DFT results

orthorhombic HfNi$_{2}$B$_{4}$ (Immm) | r2SCAN | sizes of spin moments (with spin-orbit coupling, Ni): 0.16 μB | net spin moment (with spin-orbit coupling): 0.38 μB per formula unit
cubic WFe$_{4}$Ni (F$\bar{4}$3m) | r2SCAN | sizes of spin moments (with spin-orbit coupling, W): 0.90 μB | sizes of spin moments (with spin-orbit coupling, Fe): 2.22 μB | sizes of spin moments (with spin-orbit coupling, Ni): 0.42 μB | net spin moment (with spin-orbit coupling): 7.82 μB per formula unit
Ce4UO8S2 (R-3m) | r²SCAN+rVV10 | sizes of spin moments (with spin-orbit coupling, U): 0.80 μB | net spin moment (with spin-orbit coupling): 1.86 μB per formula unit
tetragonal Hf$_{2}$RuGa$_{2}$ (P4/mbm) | r2SCAN | sizes of spin moments (with spin-orbit coupling, Ru): 0.34 μB | net spin moment (with spin-orbit coupling): 0.23 μB per formula unit
Li2PaPuSe4 (P2/m) | r2SCAN | sizes of spin moments (with spin-orbit coupling, Pa): 1.10 μB | sizes of spin moments (with spin-orbit coupling, Pu): 4.86 μB | net spin moment (with spin-orbit coupling): 6.77 μB per formula unit
tetragonal GdSbSe (P4/nmm) | r²SCAN+rVV10 | sizes of spin moments (with spin-orbit coupling, Gd): 7.00 μB
Ce$_4$S$_5$U (No. 87) | r2SCAN | sizes of spin moments (with spin-orbit coupling, Ce): 0.97 μB | sizes of spin moments (with spin-orbit coupling, U): 2.35 μB
orthorhombic Am$_{2}$TiO$_{3}$ (Immm) | r²SCAN+U | sizes of spin moments (with spin-orbit coupling, Am): 5.77 μB
trigonal LiHgUCl$_{6}$ (P312) | r²SCAN+rVV10 | sizes of spin moments (with spin-orbit coupling, U): 1.03 μB
SrAcCrO4 (I4mm) | r²SCAN+U | sizes of spin moments (with spin-orbit coupling, Cr): 2.35 μB
monoclinic PuTaO$_{4}$ (P2/c) | r2SCAN | sizes of spin moments (with spin-orbit coupling, Pu): 4.23 μB
C$_2$NaO$_6$Pu (No. 26) | r²SCAN+U | sizes of spin moments (with spin-orbit coupling, Pu): 4.37 μB